formula; space group; case; functional; remark; result
4H-carborundum; P63mc, no. 186; carbon-site niobium, on the 2a site with 4 Si neighbours at a mean 1.89 Å; r2SCAN with HSE06 band edges; such peaks were too low in GaN; emission peak energy for radiative electron capture in charge state +2 1.45 eV
reaction SiH3CH3* → SiH2CH3* + H* on Si-terminated ZrSi2(021) (axes c < a < b); -; -; harmonic transition-state theory on optB88-vdW//rev-vdW-DF2; "the same calculation in rev-vdW-DF2 missed its lab check on barriers; DFT didn't follow the whole path"; "log10(k_f/s⁻¹) at 200 °C 9.6; log10(k_f/s⁻¹) at 300 °C 10.1; log10(k_f/s⁻¹) at 400 °C 10.4; log10 of the reverse reaction rate per site in s⁻¹ at unit coverages and 300 °C 0.0; log10 of the reactive sticking probability at 300 °C -1.4"
GaN(0001) surface with hydrogen adatoms; -; reaction GaH(g) + H* → GaH2* (insertion in a surface bond) at a surface Ga atom, H on three top atoms in four, 1.05 nm² cell; transition-state theory on r2SCAN+rVV10; not checked against measurements; "log k (base 10, s⁻¹) referenced to the adsorbed state, T = 700 °C 5.1; log k (base 10, s⁻¹) referenced to the adsorbed state, T = 900 °C 6.6; log k (base 10, s⁻¹) referenced to the adsorbed state, T = 1100 °C 7.6"
(0001) surface of β-Si3N4 covered by 6.0 NH2 and 6.0 NH per nm²; -; reaction N-H* + Ta(NtBu)(NEt2)3 → N-Ta(NtBu)(NEt2)2* + HNEt2 (first ligand exchange), 1.50 nm² cell; ωB97M-V//r2SCAN+rVV10; r2SCAN+rVV10 missed its lab check on barriers; "barrier height referenced to the adsorbed state 1.43 eV; transition-state energy relative to the separated reactants 0.31 eV; energy barrier of the reverse surface reaction, from adsorbed products 0.71 eV"
monoclinic zirconium oxide; P21/c, no. 14; oxygen-site fluorine, charge +1, at a 3-fold site of O, C1 symmetry, atom: the defect's F, with 3 Zr and 2 O as neighbours; RPBE at r2SCAN's lattice; -; highest local vibrational mode (LVM) frequency with only this atom allowed to move 449 cm-1
AlH(N(CH3)2)2 adsorbed on Al-terminated θ-CuAl2(001); -; -; detailed balance with unit sticking on rev-vdW-DF2; this method missed its lab check on binding energies; "log10(k_d/s⁻¹) for desorption at 200 °C -7.7; log10(k_d/s⁻¹) for desorption at 300 °C -2.9; log10(k_d/s⁻¹) for desorption at 400 °C 0.4"
gaseous SiF3(NHtBu); -; name: (tert-butylamino)trifluorosilane; ωB97M-V//ωB97X-D3(BJ); "not checked against measurements; the ion is at best metastable; a dipole-bound anion wouldn't show in this basis"; EA_adiab -0.86 eV
the reaction CHCHCHCCH* → CHCHCHC* + CH* on Ni/Si-terminated NiSi(010) (axes b < a < c); -; -; harmonic transition-state theory on r2SCAN+rVV10//rev-vdW-DF2; "the same calculation in rev-vdW-DF2 missed its lab check on barriers; the surface itself rearranges"; "log10(k_f/s⁻¹) at 200 °C -2.5; log10(k_f/s⁻¹) at 300 °C 0.2; log10(k_f/s⁻¹) at 400 °C 2.0; log10 of the reverse reaction rate per site in s⁻¹ at unit coverages and 300 °C -4.7"
baddeleyite-type hafnium dioxide; -; hydrogen in an interstitial position paired with hydrogen in an interstitial position, net spin 0 μB at charge 0 and 1 μB at charge -1; HISS; "one charge is never the lowest (negative U); such values missed their lab check"; reorganisation energy λ for q = 0, starting at the q = -1 equilibrium geometry 1.71 eV
Cu(111) + 1.5 S/nm² (adsorbed on the bare surface); -; reaction S(g) → S(surface), 0.66 nm² cell; rev-vdW-DF2//r2SCAN+rVV10; r2SCAN+rVV10 missed its lab check; mean reaction energy between zero coverage and this coverage -4.44 eV
gaseous IrCl2Br; -; name: bromodichloroiridium; PBE0-D3(BJ)//ωB97X-D3(BJ); "not checked against measurements; a ground state's spin is unsure"; "adiabatic ionization energy (AIE) 9.34 eV; EA_adiab 3.25 eV; anion vertical electron detachment energy (VEDE) 3.43 eV"
Si(111), with one Cl on each top Si atom, after adsorbing 6.9 Cl per nm²; -; 1.15 nm² cell; HSE06//r2SCAN+rVV10; "a rebuilt layer, which a real surface needn't reach; r2SCAN+rVV10 missed its lab check on level shifts"; "HOMO level of the slab's upper half relative to vacuum -6.52 eV; E_LUMO − E_vac for the upper half of the slab -4.85 eV"